[r2SCAN+rVV10] Mg₃CdTe₄ (P-43m, no. 215), Ru dopant on a Mg site, alloy with ordered site occupancies (remark: this charge state isn't settled): QTAIM charge of the Ru atom with the defect in the 0 charge state = 0.40 e
[r2SCAN meta-GGA] orthorhombic perovskite PbZrO₃ (Pbam, no. 55), Ru interstitial (remark: this charge state isn't settled): QTAIM charge of the Ru atom with the defect in the +4 charge state = 1.33 e
[r2SCAN+rVV10] MgZnSe2 (P-4m2), Ru on Mg's site, an ordered alloy: QTAIM charge of the Ru atom with the defect in the +2 charge state = 0.60 e, QTAIM charge of the Ru atom with the defect in the +1 charge state = 0.56 e, QTAIM charge of the Ru atom with the defect in the 0 charge state = 0.65 e, QTAIM charge of the Ru atom with the defect in the -1 charge state = 0.35 e